When rhombohedral bismuth indate (R3c, #161) is calculated with r2SCANh, the calculated band-gap energy is 4.28 eV.

When monoclinic AgLiSb2Se4 (P21/m, #11) is calculated with r²SCAN, the V/N is 26.4 Å³/atom.